Within HSE06 on r2SCAN geometries, a Ga atom (bonded to 4 O; to 5 O without the defect; 3.68 Å from the defect) at interstitial H (charge -1; as H on metal; nearest metals Ga at 1.6 Å, Ga at 2.9 Å, Ga at 3.1 Å, In at 3.2 Å and In at 3.2 Å) in a-InGaZnO (In:Ga:Zn = 1:4:1) (remark: such values missed their lab check; a learned potential made the glass; usually not the lowest form at this charge; includes a lasting rearrangement of the glass; the sign means little, as η is near 1) is found to have a gallium-71 quadrupolar coupling C_Q of -21.5 MHz.
The recoil ejection of SiCl from the surface of p(2×2)-reconstructed Si(100) slab (initially adsorbate-free, tilted dimers) with HCl added at an areal density of 0.8 nm⁻² (kick along the outward normal to the group SiCl as a whole, which has 3 Si-Si bonds to the surface and whose Si lies 1.94 Å below the highest atom, 1.18 nm² cell at 0 K) was studied in RPBE on r2SCAN geometries (remark: the same calculation in r2SCAN missed its lab check on differences between elements' cohesive energies), where its rigid separation energy of neutral SiCl from the surface (no atoms relaxed) equals 5.56 eV.
Within harmonic transition-state theory on r2SCAN+rVV10//rev-vdW-DF2, the reaction SiCl2F* → SiClF* + Cl* on Si-terminated hexagonal MoSi2(10-11) (remark: the same calculation in rev-vdW-DF2 missed its lab check on barriers; the saddle has no imaginary mode on a rigid slab) is found to have a log10 of the forward rate constant in s⁻¹ at 200 °C of 11.2, a log10 of the forward rate constant in s⁻¹ at 300 °C of 11.4, a log10 of the forward rate constant in s⁻¹ at 400 °C of 11.6 and a base-10 logarithm of the per-site reverse rate constant in s⁻¹ at 300 °C and unit coverages of 4.9.
Within HSE06 hybrid DFT, Cl at the As position in GaAs (charge +1, spin 1/2, about C3v symmetry, nucleus: Ga with 4 As at 2.45 Å, 4.0 Å from the atom with the most spin, mean of 3 alike) (remark: this charge is never the stable one; the isotropic part lacks core polarization) is found to have a smallest-magnitude principal value of the ⁶⁹Ga hyperfine tensor of 160 MHz, a ⁶⁹Ga principal hyperfine coupling constant (second largest in magnitude) of 163 MHz and a largest-magnitude principal value of the ⁶⁹Ga hyperfine tensor of 178 MHz.
Within rev-vdW-DF2 with spin-orbit coupling, a vertical heterojunction of single-layer WS₂ over single-layer MoS₂ in parallel AbA CaC stacking (sites lettered from the bottom, anions in capitals, strained to a common lattice, doped by two symmetric gates, carriers at 300 K, atoms held fixed) (remark: not checked against measurements) is found to have a fraction of holes in layer 1 from the bottom at p = 3×10¹³ cm⁻² of 0.46, a fraction of holes in layer 2 from the bottom at p = 3×10¹³ cm⁻² of 0.54, a fraction of holes in layer 1 from the bottom at p = 1×10¹³ cm⁻² of 0.46, a fraction of holes in layer 2 from the bottom at p = 1×10¹³ cm⁻² of 0.54, a fraction of holes in layer 1 from the bottom at p = 0.3×10¹³ cm⁻² of 0.45 and a fraction of holes in layer 2 from the bottom at p = 0.3×10¹³ cm⁻² of 0.55.
a vacant O site with H and F introduced, near the interface of amorphous Al₂O₃ on amorphous InGaZnO₄ (0.6 Å into the amorphous Al2O3 from interface 1) was studied in HSE06 hybrid DFT (remark: one site in one model; a lower structure may be missing; not checked against measurements), where its binding energy (positive if bound) relative to a free H atom and a free F atom (charge +2 before and after) equals 7.84 eV, its binding energy (positive if bound) relative to a free H atom and a free F atom (Fermi level at the VBM of amorphous InGaZnO4) equals 7.84 eV, its binding energy (positive if bound) relative to a free H atom and a free F atom (Fermi level at mid-gap of amorphous InGaZnO4) equals 7.84 eV and its binding energy (positive if bound) relative to a free H atom and a free F atom (Fermi level at the CBM of amorphous InGaZnO4) equals 7.84 eV.
Within HSE06 hybrid DFT, substrate-free 1L 2H-WS₂ with one Sn adatom (remark: such values missed their lab check) is found to have a trap level E_t − E_v (2+/+) of -0.15 eV, a trap depth E_c − E_t (2+/+) of 2.51 eV, a defect level ε(+2/+1) with respect to the vacuum level of -6.26 eV, a trap level E_t − E_v (+/0) of 1.10 eV, a trap depth E_c − E_t (+/0) of 1.26 eV and a defect level ε(+1/0) with respect to the vacuum level of -5.01 eV.
Within r2SCAN meta-GGA, Sc at the Si position in β-Si₃N₄ (in its lowest form at each charge) (remark: the supercell may bias an open shell's anisotropy; not checked against measurements) is found to have an algebraically smallest eigenvalue of P_ij, the elastic dipole tensor, in the 0 charge state (positive if the crystal expands) of 14.8 eV, a second-largest principal component of the elastic dipole tensor for charge state 0 (positive if the defect expands the lattice) of 19.5 eV and a maximum eigenvalue of the elastic dipole tensor P_ij for q = 0 (positive = expansive) of 23.5 eV.
substitutional N on a threefold-coordinated Ge site with three Ge neighbors near the Al₂O₃/Ge(001) interface (0.5 Å into the Ge from interface 2, the lower (001) face of Ge against Al2O3) was studied in HSE06 hybrid DFT (remark: one site in one model), where its integrated spin density in charge state 0 equals 0.00 μ_B, its shortest interatomic distance from the N atom to a bonded neighbour, Ge, charge state 0 equals 1.917 Å and its Q(N) from IAO analysis, charge state 0 equals -0.83 e.
Within HSE06 on r2SCAN geometries, an O atom (neighbours Ga at 2.02 Å (which has 5 O), In at 2.08 Å (5 O), In at 2.10 Å (5 O), Zn at 2.40 Å (5 O); 2.55 Å from the defect) at an O vacancy holding one H (charge -1; as H on metal; the missing O was bonded to 1 In, 1 Ga and 1 Zn; nearest metals In at 1.6 Å, Ga at 1.7 Å, Zn at 2.5 Å, Zn at 2.7 Å and Ga at 3.7 Å) in amorphous-phase InGaZnO₄ (remark: such values missed their lab check; a learned potential made the glass; metals trap two of the electrons, and in HSE06 such forms are almost never as stable as charge +1) is found to have an oxygen-17 quadrupolar coupling C_Q of 4.21 MHz and an EFG asymmetry parameter η of 0.04.
Within rev-vdW-DF2, CH3C(CH)O adsorbed on Al-terminated RuAl(100) (remark: this method missed its lab check) is found to have an energy of formation from CH₄(g), H₂O(g) and H₂(g) of 1.82 eV.
atomic H adsorbed on Co/Si-terminated CoSi(100) precovered with 3.8 CO per nm² (1.56 nm² cell) was studied in r2SCAN+rVV10//rev-vdW-DF2 (remark: the same calculation in rev-vdW-DF2 missed its lab check on clean surfaces; the slab's lower magnetic state isn't used; the clean surface's cell may differ in width), where its adsorption energy penalty vs. the clean surface (positive = weaker binding) equals 0.03 eV.
Al on La's site in hexagonal La2O3 [P-3m1] (charge -1, spin 1/2, about Cs symmetry, nucleus: Al with 4 O at 1.79 to 1.81 Å, part of the defect, 3.92 Å from the atom with the most spin) was studied in HSE06 hybrid DFT (remark: the cell is far too small for this state), where its ²⁷Al quadrupolar coupling constant equals 8.77 MHz, its EFG asymmetry parameter η equals 0.02, its net unpaired spin inside the atomic Voronoi polyhedron equals 0.004 electrons, its spin-up minus spin-down s occupation in the atom's PAW sphere equals 0.002 electrons, its net p-electron spin within the atom's projector augmented-wave sphere equals 0.001 electrons and its d-projected spin magnetization within the atom's PAW sphere equals 0.001 electrons.
C_N defect in a freestanding h-BN monolayer was studied in rev-vdW-DF2 (remark: such values missed their lab check), where its trap level E_t − E_v (+/0) equals -0.50 eV, its defect level ε(+1/0) with respect to the vacuum level equals -6.48 eV, its trap level E_t − E_v (0/-) equals 2.21 eV and its defect level ε(0/-1) with respect to the vacuum level equals -3.76 eV.
Within rev-vdW-DF2, Mo₅Si₃(110)-Si surface carrying an atomic Cl adlayer (1.01 nm² cell) (remark: not checked against measurements) is found to have an average formation energy per adsorbate at a coverage of 9.0 nm⁻², relative to gas-phase Cl₂ of -1.85 eV and an average formation energy per adsorbate at a coverage of 9.9 nm⁻², relative to gas-phase Cl₂ of -1.70 eV.
Within r2SCAN meta-GGA, an O atom (bonded to 3 In and 1 Ga; 3.78 Å from the defect) at interstitial H (charge +1; as a hydroxyl; nearest metals In at 2.5 Å, Ga at 2.6 Å, In at 2.7 Å, In at 2.7 Å and In at 2.8 Å) in amorphous In-Ga-Zn oxide (In:Ga:Zn = 3:1:1) (remark: such values missed their lab check; a learned potential made the glass) is found to have an oxygen-17 quadrupolar coupling C_Q of -1.31 MHz and an EFG asymmetry parameter η of 0.83.